Simulation summary

Pd8AuSn2 (Immm)
functional: r2SCAN+SOC
D(E) averaged from about 0.4 eV below to about 0.4 eV above EF: 0.404 states/eV per atom

AsBiNb2Sc2 (Cmcm, no. 63)
functional: r2SCAN-L
D(E) averaged from about 0.4 eV below to about 0.4 eV above EF: 0.713 states/eV per atom

Ca3In3Zn8 (C2/m, no. 12), neutral point defect V_In (8-fold site), 28-atom host supercell
functional: vdW-DF2
D(E) averaged from about 0.4 eV below to about 0.4 eV above EF: 0.469 states/eV per atom

AsCu3S4 (P-43m, no. 215), point defect Li_As, 1 in every 8 substituted
functional: r2SCAN+SOC
D(E) averaged from about 0.4 eV below to about 0.4 eV above EF: 0.440 states/eV per atom

Zr3TaPt2Ge4 (Cm)
functional: HSE06
D(E) averaged from about 0.4 eV below to about 0.4 eV above EF: 0.389 states/eV per atom

Ge3Ir4La2Si (C222, no. 21), point defect Ga_Ge (4-fold site), 1 in every 9 substituted
functional: SG4
D(E) averaged from about 0.4 eV below to about 0.4 eV above EF: 0.545 states/eV per atom

As3Cd4Na (R-3m, no. 166), point defect Hg_Cd (3-fold site), 1 in every 16 substituted
functional: r2SCAN+SOC
D(E) averaged from about 0.4 eV below to about 0.4 eV above EF: 0.048 states/eV per atom

rock-salt ZrN (Fm-3m), Fe substituting for Zr, 1 in 16
functional: r2SCAN+rVV10
D(E) averaged from about 0.4 eV below to about 0.4 eV above EF: 0.331 states/eV per atom
DOS spin polarization near EF: -4.16 %
total spin moment ms of the cell: 3.663 Bohr magnetons
maximum local spin moment: 3.371 Bohr magnetons